Computed values

formula  system  theory  remark  valence band offset relative to the wurtzite phase (anion-aligned) [eV]  shift of the conduction band minimum from its wurtzite-phase value, referenced to the anions [eV]
Zn+W co-substituted rocksalt AlN (cation-site fractions: 12.5% Zn, 4.17% W)  unstressed, disorder represented by a single Al40Zn6W2N48 quasirandom cell  HSE06 on r2SCAN+rVV10 geometries  not checked against measurements  -0.13  -0.14